DFT (r2SCAN) predicts that H interstitial in amorphous In-Sn-Zn-O (In:Sn:Zn = 4:1:1) (mean over sites) (remark: a learned potential made the glass; not checked against measurements; the RPA puts such levels lower in energy) has a transition level below conduction band (+1/-1, counting only the hydride at -1) of -1.49 eV. DD-PBE0 predicts that H interstitial in amorphous In-Hf-Zn-O (In:Hf:Zn = 3:1:2) (145-atom sample no. 5) (remark: a learned potential made the glass; not checked against measurements) has a transition level below conduction band (+1/-1, between each charge's most stable site, counting only the hydride at -1) of -0.30 eV and a transition level below conduction band (+1/-1, between each charge's most stable site) of 0.13 eV. hybrid DFT (HSE06) gives self-trapped holes (a peroxide at charge +2) in amorphous InGaZnO4 (cooled at 270 K/ps) (on atoms within a few Å of an O site at the top of the valence band, originally bonded to Zn at 1.94 Å, Zn at 1.99 Å, Zn at 2.00 Å, In at 2.22 Å) (remark: a learned potential made the glass; not checked against measurements, and a related check on crystals missed; one site in one model) a transition level below conduction band (+2/0) of 1.28 eV and a transition level above valence band (+2/0) of 1.32 eV. hybrid DFT (HSE06) gives interstitial O in amorphous In-Ga-Zn oxide (In:Ga:Zn = 5:1:3) (at a site where it rests at charge 0 as a peroxide ion, with O bonded to Zn at 2.03 Å, In at 2.18 Å, In at 2.65 Å, and O bonded to In at 2.10 Å, In at 2.16 Å) (remark: a learned potential made the glass; not checked against measurements, and a related check on crystals missed; the RPA puts such levels lower in energy; one site in one model) a transition level below conduction band (0/-2) of 0.74 eV. DFT (r2SCAN) gives interstitial H in amorphous Sn-Zn oxide (Sn:Zn = 1:2) (mean over samples) (remark: a learned potential made the glass; not checked against measurements; the RPA puts such levels lower in energy) a transition level below conduction band (+1/-1, between each charge's most stable site, counting only the hydride at -1) of -0.93 eV. hybrid DFT (HSE06) predicts that interstitial hydrogen in amorphous indium silicon oxide (In:Si = 14:1) (152-atom sample no. 1) (remark: a learned potential made the glass; not checked against measurements; the RPA puts such levels lower in energy) has a transition level below conduction band (+1/-1, between each charge's most stable site, counting only the hydride at -1) of -1.21 eV and a transition level below conduction band (+1/-1, between each charge's most stable site) of -1.21 eV. hybrid DFT (HSE06) gives oxygen vacancy in amorphous mixed In–Nb oxide, metal ratio In:Nb = 5:1 (mean over 3 sites with 1 In + 1 Nb around the O site) (remark: a learned potential made the glass; not checked against measurements; the RPA puts such levels lower in energy; single trapped electrons weren't searched, and may be lower in hybrids; some of its traps are shallow in r2SCAN, and may ionise in a larger cell; at some sites another trap is over 1 eV lower) a transition level below conduction band (+2/0) of -0.62 eV and a transition level below conduction band (+2/0, after any downhill hop at each charge) of -0.88 eV. DFT (r2SCAN) predicts that H interstitial in amorphous In-Sn-Zn-O (In:Sn:Zn = 3:1:2) (mean over samples) (remark: a learned potential made the glass; not checked against measurements; the RPA puts such levels lower in energy; some of its traps are shallow in r2SCAN, and may ionise in a larger cell) has a transition level below conduction band (+1/-1, between each charge's most stable site) of -0.92 eV. hybrid DFT (HSE06) gives F on O's site in amorphous In-Zn oxide (In:Zn = 1:5) (at an O site originally bonded to Zn at 1.96 Å, Zn at 1.99 Å, Zn at 2.01 Å, Zn at 2.09 Å) (remark: a learned potential made the glass; not checked against measurements; one site in one model; one of its charges may have a lower form; includes a lasting rearrangement of the glass) a transition level below conduction band (+1/-1) of -1.35 eV. DD-RSH-CAM gives a tin-on-molybdenum substitution in molybdenite (molybdenum disulfide) (P63/mmc, hexagonal) a transition level below conduction band (-1/-2) of 0.44 eV. HISS predicts that interstitial O in amorphous In-Ga oxide (In:Ga = 3:1) (at a site where it rests at charge 0 as a peroxide ion, with O bonded to Ga at 2.07 Å, In at 2.25 Å, In at 2.61 Å, and O bonded to In at 2.05 Å, In at 2.19 Å) (remark: a learned potential made the glass; not checked against measurements, and a related check on crystals missed; a single hole may be bound too weakly; one site in one model; a lower form of another sort isn't counted) has a transition level below conduction band (0/-1) of 1.02 eV and a transition level above valence band (0/-1) of 2.21 eV. HISS gives oxygen vacancy (V_O) in amorphous indium gallium zinc oxide with In:Ga:Zn = 3:2:1 (174-atom sample no. 3) (remark: a learned potential made the glass; not checked against measurements) a transition level below conduction band (+2/0, between each charge's most stable site) of -0.09 eV. hybrid DFT (HSE06) gives substitutional carbon in t-tellurium (remark: an unsure finite-size correction; a charge may not be stable; spin-orbit coupling matters here, and is left out; this method missed its lab check) a transition level below conduction band (0/-1) of 0.37 eV and a transition level below conduction band (-1/-2) of 0.25 eV. HISS predicts that oxygen vacancy (V_O) in amorphous indium gallium zinc oxide with In:Ga:Zn = 1:1:4 (mean over samples) (remark: a learned potential made the glass; not checked against measurements) has a transition level below conduction band (+2/0, between each charge's most stable site) of 0.11 eV. hybrid DFT (HSE06) predicts that F on O's site in amorphous Ga-Zn oxide (Ga:Zn = 1:5) (at an O site originally bonded to Ga at 1.80 Å, Ga at 1.82 Å, Zn at 1.96 Å) (remark: a learned potential made the glass; not checked against measurements; one site in one model; one of its charges may have a lower form; the ion has left its site, so it's more like an interstitial near a neutral vacancy; includes a lasting rearrangement of the glass) has a transition level below conduction band (+1/-1) of -0.63 eV. hybrid DFT (HSE06) predicts that F_O in amorphous Ga-Zn oxide (Ga:Zn = 1:2) (mean over 3 sites with 4 Zn around the replaced O) (remark: a learned potential made the glass; not checked against measurements; some of its traps are shallow in r2SCAN, and may ionise in a larger cell) has a transition level below conduction band (+1/-1) of -0.57 eV.